Simulation summary

Pd₂PtSe₆ in R3̄ / rev-vdW-DF2 (remark: doubtful: it includes the strain energy of another functional's geometry) / ΔH_mix relative to PdSe₂ (P3̄m1) and PtSe₂ (P3̄m1) 2.229 meV atom⁻¹